DFT results

HSE06 gives a C atom (bonded to 1 H at 1.09 Å and 3 Si at 1.99 to 2.01 Å; 3.7 Å from the defect's centre; 0.5 Å into the amorphous SiO2 from the interface at the Si face (0001) of 4H-SiC) at an O vacancy (charge 0; 2.7 Å into the amorphous SiO2 from the interface at the Si face (0001) of 4H-SiC) in a stack of SiO2 on the {0001} faces of 4H-SiC (remark: one small model of the interface) an IAO-derived net atomic charge q(C) in the ground state of -0.79 e.